crystal & system & functional & remark & result \\
\hline
a free-standing (011) film of 8 cation layers cut from polar orthorhombic (Pca21) ZrO2 & polar axis c, with 3 × (O added as a peroxide) on each face per 38 Å² cell & LDA on r2SCAN+rVV10 geometries & not checked against measurements & E(parent bulk) − E(monoclinic P21/c bulk) 40.1 meV per cation; electron potential energy in vacuum outside the positive polar surface minus that outside the negative one -0.75 eV \\
free-standing (112) slab of tetragonal (P42/nmc) HfO2 with 8 cation layers & indexed on a 3.6 × 3.6 × 5.2 Å cell, with 1 HF taken up on each face per 36 Å² cell & PBEsol on r2SCAN+rVV10 geometries & not checked against measurements & E(parent bulk) − E(monoclinic P21/c bulk) 134.8 meV per cation \\
a free-standing (110) film of 6 cation layers cut from tetragonal (P42/nmc) Hf0.5Zr0.5O2 & indexed on a 3.6 × 3.6 × 5.2 Å cell, Hf and Zr in alternate planes, with 1 × (3 O replaced by 2 N) on each face per 26 Å² cell & r2SCAN+rVV10 & not checked against measurements & E(parent bulk) − E(monoclinic P21/c bulk) 94.9 meV per cation \\